Computed values

compound & symmetry & system & method & result \\
\hline
orthorhombic intermetallic Sr2Pd3 & Cmce, #64 & - & r²SCAN & interband ε2 (0.5 eV) 22; interband ε2 (0.75 eV) 21; interband ε2 (1 eV) 23; interband ε2 (1.25 eV) 27; interband ε2 (1.5 eV) 21; interband ε2 (2 eV) 12 \\
Ta2Ru3Zn & P4/mmm & 99Ru Mössbauer spectrum & r²SCAN & mean isomer shift against Ru metal -0.18 mm/s \\